First-principles data

Formula, Space group, System, Method, Remark, Bulk modulus K [GPa], lab value
ordered Ta0.5Nb0.5C, P-6, -, PET-MAD-S 1.6 (machine-learned potential), -, 268, -
Mn3Pd, Pmm2, -, PET-OMat-S (machine-learned potential), -, 84, -
Zr3C2N, P6_3/mcm, -, PET-OMat-S (machine-learned potential), -, 225, -
NiFe2B3, Cmcm, -, MACE-MPA-0 (machine-learned potential), -, 235, -
cubic BiLi3, -, -, SevenNet-0 (machine-learned potential), -, 29, -
TiHf2C3, I4/mmm, -, PET-MAD-S 1.6 (machine-learned potential), -, 220, -
Al2CuTi, Pmn2_1, -, PET-OMat-S (machine-learned potential), -, 111, -
PtNi3SiGe3, Pm, -, PET-OMat-S (machine-learned potential), -, 140, -
InYN2, P4/nmm, -, PBE, -, 154, -
Al3P2As, Cm, -, MACE-MPA-0 (machine-learned potential), -, 89, -
AuGaS2, P3m1, -, MACE-MPA-0 (machine-learned potential), -, 59, -
Y4PN3, Pm-3m, -, SevenNet-l3i5 (machine-learned potential), -, 113, -
Mg3O2Se, P-3m1, at the lattice parameters of Mg3O2S, PBE, "doubtful: differences from other cells or methods may come from unequal k-meshes, smearings or other settings", 135, -
211 MAX phase AlNb2C, -, at the lattice parameters of Nb2GaC, PET-OMat-S (machine-learned potential), -, 167, "unstrained AlNb2C (MAX phase, P63/mmc): bulk modulus 209 GPa"
Al6P4AsSb, Cm, -, SevenNet-0 (machine-learned potential), -, 80, -
SnAuGd, F-43m, at the lattice parameters of ScAuSn, PBEsol, -, 151, -